Computed values

PBEsol predicts that the (100) surface of WMoN2 [Imm2] (7.2 Å film) (remark: doubtful: it includes the strain energy of another functional's geometry) has a surface energy σ of 2.4 J/m2.
r²SCAN+rVV10 predicts that a (11-20) slab of hexagonal lanthanum monoiodide (LaI) [P6_3/mmc, no. 194] (9.9 Å thick) has a surface energy σ of 0.8 J/m2.